rubidium sodium gold phosphide (Rb₃NaAu₂P₂) in Pm, #6 / r²SCAN+rVV10 / E(VB) − E(VB−1) 0.54 eV